{"compound": "Nb3In2S6", "space_group": "R32, no. 155", "method": "r²SCAN", "density ρ [g/cm³]": 4.68, "energy relative to competing phases [meV/atom]": 6, "atomization energy per atom [eV/atom]": 4.91, "DOS at the Fermi level [per eV per atom]": 0.27}
{"compound": "BiSbTe3", "space_group": "R3m, no. 160", "method": "HSE06", "calculated band gap E_g [eV]": 0.48}
{"compound": "Mg2Ni7", "space_group": "C2/m", "system": "(11-1) surface", "method": "r²SCAN", "specific surface energy [J m-2]": 1.91}
{"compound": "SrNaP", "space_group": "P-62m, no. 189", "system": "(20-21) face", "method": "r²SCAN", "specific surface energy [J m-2]": 0.75}